- the gas-phase protolysis Ru(Me-amd)2(CO)2 + CH3CH(CH3)OH → Ru(CH3CH(CH3)O)(Me-amd)(CO)2 + HMe-amd, HMe-amd: N,N'-dimethylacetamidine, Me-amd: N,N'-dimethylacetamidinate: r2SCAN-D4//ωB97X-D3(BJ) (ωB97X-V for some structures) (remark: the same calculation in ωB97M-V missed its lab check on transition metals' reaction enthalpies) 298 K reaction enthalpy 91.8 kJ mol⁻¹
- the gas-phase abstraction Al(CH3CH(CH3)O)(CH3)2 + CF3 → Al(CH3CH(CH3)O)(CH2)(CH3) + CHF3: PBE0-D3(BJ)//ωB97X-D3(BJ) 298 K reaction enthalpy -22.4 kJ mol⁻¹
- gas-phase oxidative addition MoHCp(CO)2 + CH3OH → MoH2(CH3O)Cp(CO)2: r2SCAN-D4//ωB97X-D3(BJ) (remark: the same calculation in ωB97M-V missed its lab check on transition metals' reaction enthalpies; a species has a lower, rearranged form) 298 K reaction enthalpy -59.5 kJ mol⁻¹
- ligand redistribution WH₃(O)Cl(g) + AlH₃(g) → WH₄(O)(g) + AlH₂Cl(g): CCSD(T)//ωB97X-D3(BJ) (remark: not checked against measurements) 298 K reaction enthalpy 34.1 kJ mol⁻¹
- the gas-phase protolysis MoO2(acac)2 + HCOOH → MoO2(HCOO)(acac) + Hacac, Hacac: acetylacetone (enol), acac: acetylacetonate: PW6B95-D3(BJ)//ωB97X-D3(BJ) (remark: the same calculation in ωB97M-V missed its lab check on transition metals' reaction enthalpies) 298 K reaction enthalpy 22.6 kJ mol⁻¹
- gas-phase proton-transfer reaction GeCl₄ + H₂O₂ → GeCl₃OOH + HCl: PW6B95-D3(BJ)//ωB97X-D3(BJ) 298 K reaction enthalpy 32.7 kJ mol⁻¹
- ligand redistribution SiH₂(CH₃)₂(g) + AlH₃(g) → SiH₃CH₃(g) + AlH₂(CH₃)(g): PW6B95-D3(BJ)//ωB97X-D3(BJ) (remark: not checked against measurements) 298 K reaction enthalpy -2.4 kJ mol⁻¹
- gas-phase proton-transfer reaction PtF₆ + CH₃SH → Pt(CH₃S)F₅ + HF: PBE0-D3(BJ)//ωB97X-D3(BJ) (remark: the same calculation in ωB97M-V missed its lab check on transition metals' reaction enthalpies; a species has a lower, rearranged form; strong spin-orbit coupling is left out; a species is a high-lying triplet, not what would really form) 298 K reaction enthalpy -261.8 kJ mol⁻¹
- the gas-phase protolysis Al(CH3)2Cl + (CH3)3CNH2 → Al((CH3)3CNH)(CH3)Cl + CH4: PW6B95-D3(BJ)//ωB97X-D3(BJ) 298 K reaction enthalpy -96.5 kJ mol⁻¹
- ligand redistribution TaH₂Cl₃(g) + BH₃(g) → TaH₃Cl₂(g) + BH₂Cl(g): PBE0-D3(BJ)//ωB97X-D3(BJ) (remark: not checked against measurements) 298 K reaction enthalpy 48.9 kJ mol⁻¹
- gas-phase reaction HfCl4 + B(OH)(OSiH3)2 → Hf(OB(OSiH3)2)Cl3 + HCl, second reactant: a molecular model of boron's hydroxyl; surface modeled: silica: r2SCAN-D4//ωB97X-D3(BJ) (remark: not checked against measurements; the new group bends back onto the metal, which a surface may not allow) 298 K reaction enthalpy 3.2 kJ mol⁻¹
- gas-phase reaction CH2CCHNH2 → CH2CCH + NH2: optB88-vdW//PBE0-D3(BJ) (remark: not checked against measurements) ΔH_298K of reaction 322.9 kJ mol⁻¹
- gas-phase ligand exchange ScCp2Cl + Si2H6 → ScHCp2 + SiH3SiH2Cl: PW6B95-D3(BJ)//ωB97X-D3(BJ) (remark: not checked against measurements) 298 K reaction enthalpy 133.8 kJ mol⁻¹
- gas-phase proton-transfer reaction Hf(CH₃O)₄ + CH₃CH₂OH → Hf(CH₃CH₂O)(CH₃O)₃ + CH₃OH: PBE0-D3(BJ)//ωB97X-D3(BJ) (remark: the same calculation in ωB97M-V missed its lab check on transition metals' reaction enthalpies) 298 K reaction enthalpy -0.8 kJ mol⁻¹
- gas-phase oxidative addition of H₂O to Ir(Me-amd)(CO) to give IrH(Me-amd)(OH)(CO), Me-amd: N,N'-dimethylacetamidinate: PW6B95-D3(BJ)//ωB97X-D3(BJ) (remark: the same calculation in ωB97M-V missed its lab check on transition metals' reaction enthalpies) 298 K reaction enthalpy -110.8 kJ mol⁻¹
- ligand redistribution MoCl₅(g) + Al(C₂H₅)₃(g) → Mo(C₂H₅)Cl₄(g) + Al(C₂H₅)₂Cl(g): r2SCAN-D4//ωB97X-D3(BJ) (remark: not checked against measurements) 298 K reaction enthalpy -105.6 kJ mol⁻¹
- the gas-phase ligand exchange W(CH3)6 + Si2H6 → WH(CH3)5 + CH3SiH2SiH3: PW6B95-D3(BJ)//ωB97X-D3(BJ) (remark: not checked against measurements) 298 K reaction enthalpy -41.7 kJ mol⁻¹
- vapor-phase oxidative addition (OA) step PtCl₂(CO)₂ + HI → PtHCl₂I(CO)₂: ωB97M-V//ωB97X-D3(BJ) (remark: this method missed its lab check on transition metals' reaction enthalpies) 298 K reaction enthalpy 62.4 kJ mol⁻¹, Gibbs free energy of reaction at 100 °C and 1 bar 112.7 kJ mol⁻¹, Gibbs free energy of reaction at 200 °C and 1 bar 126.9 kJ mol⁻¹, Gibbs free energy of reaction at 300 °C and 1 bar 141.0 kJ mol⁻¹, Gibbs free energy of reaction at 400 °C and 1 bar 155.2 kJ mol⁻¹
- the gas-phase ligand exchange ReF6 + Al(C2H5)3 → Re(C2H5)F5 + Al(C2H5)2F: r2SCAN-D4//ωB97X-D3(BJ) (remark: not checked against measurements; strong spin-orbit coupling is left out) 298 K reaction enthalpy -120.6 kJ mol⁻¹
- the gas-phase protolysis MoCl3F + HF → MoCl2F2 + HCl: PBE0-D3(BJ)//ωB97X-D3(BJ) (remark: the same calculation in ωB97M-V missed its lab check on transition metals' reaction enthalpies) 298 K reaction enthalpy 18.4 kJ mol⁻¹
- gas-phase silylation Ni(Me-amd)2 + Si2H6 → Ni(Me-amd)(SiH3) + SiH3N(C(CH3)(NCH3))(CH3), Me-amd: N,N'-dimethylacetamidinate: r2SCAN-D4//ωB97X-D3(BJ) (remark: not checked against measurements) 298 K reaction enthalpy 75.3 kJ mol⁻¹
- gas-phase protolysis WH2Cp2 + H2O2 → WH(OOH)Cp2 + H2: PBE0-D3(BJ)//ωB97X-D3(BJ) (remark: the same calculation in ωB97M-V missed its lab check on transition metals' reaction enthalpies) 298 K reaction enthalpy -8.3 kJ mol⁻¹
- vapor-phase oxidative addition (OA) step Ir(CH₂CHCH₂)(CO)₂ + SiH₄ → IrH(CH₂CHCH₂)(SiH₃)(CO)₂: PBE0-D3(BJ)//ωB97X-D3(BJ) (remark: the same calculation in ωB97M-V missed its lab check on transition metals' reaction enthalpies) 298 K reaction enthalpy -77.6 kJ mol⁻¹
- gas-phase Sc(N(CH₃)₂)3 + HCOOH → Sc(N(CH₃)₂)2(HCOO) + HN(CH₃)₂: PBE0-D3(BJ)//ωB97X-D3(BJ) (remark: the same calculation in ωB97M-V missed its lab check on transition metals' reaction enthalpies) 298 K reaction enthalpy -156.7 kJ mol⁻¹